First-principles data

Crystal, Symmetry, Case, Method, Remark, Result, observed
Hg2SSe, P3m1, -, SevenNet-0 (machine-learned potential), -, formation energy -0.2 eV per atom, -
GeSi11, #25, -, DFT (LDA), doubtful, average electron effective mass 0.26 m_e, -
indium telluride InTe, -, "nanosheet, at the lattice parameters of InSe", PBE+D4, -, calculated lowest direct band-gap energy E_dir 1.914 eV, -
CrB-type NiB, -, +1.5% [001] uniaxial strain, r2SCAN+rVV10, without LO-TO splitting, highest optical phonon frequency at Γ 771 cm^-1, -
yttrium tantalum boride YTaB4, #47, -, DFT-PBEsol, -, atomic volume 10 Å³ per atom, -
zirconium hafnium oxide ZrHfO4, #119, (001)-plane biaxial strain: +3%, HSE06@PBE, -, calculated E_gap 5.7 eV, -
Zr4PtZn, C2/m, +3% uniaxial strain along [100], PET-OMat-S (machine-learned potential), -, atomic volume 20 Å³ per atom, -
Sr2RbAsBr2, #187, -, PET-OMat-S (machine-learned potential), -, "single-crystal elastic constant C44 11.26 GPa; VRH Poisson's ratio 0.275; isotropic aggregate VP 3.158 km s⁻¹; speed of sound (shear waves, polycrystal) 1.759 km s⁻¹; Debye temperature from elastic constants 175.8 K", -
intermetallic WCu, #129, (100)-plane biaxial strain: -0.8%, PW91, -, N(E) within ~0.2 eV of EF 0.525 states/eV per atom; ⟨vF⟩ 4.060 10⁵ m/s, -
TaSbO5, Cmmm, -, PET-OMAD-S (machine-learned potential), -, atomic volume 19 Å³ per atom, -
Mg2GeSnN4, #7, (001)-plane biaxial strain: +1%, MACE-MPA-0 (machine-learned potential), -, atomic volume 13 Å³ per atom, -
barium aluminum zirconium selenide BaAl2ZrSe6, #121, -, DFT-PBE, -, atomic volume 24 Å³ per atom, -
Al4AsSb3, Cm, +0.75% biaxial strain in the (010) plane, DFT-PBE, -, atomic volume 29 Å³ per atom, -
AlScO3, Pm-3m, -, DFT-PBEsol, -, B0 214 GPa, "AlScO3 (GdFeO3-type perovskite, Pnma): bulk modulus 218 GPa (isothermal, from high-pressure compression)"
intermetallic Ti2TaCo3, #8, -, DFT-PBEsol, -, unit-cell parameter a 11.27 angstrom; unit cell dimension b 3.626 angstrom; c 7.715 angstrom; density 9.557 g cm⁻³; mean nearest-neighbour distance 2.443 angstrom; β angle of the conventional unit cell 91.16 degrees, -
PdNiGeSi, #6, (100)-plane biaxial strain: +2%, DFT-PBEsol, -, N(E) within ~0.2 eV of EF 0.290 states/eV per atom; elastic strain energy 7.964 meV/atom; half-trace of the in-plane stress tensor (compression negative) 4.322 GPa, -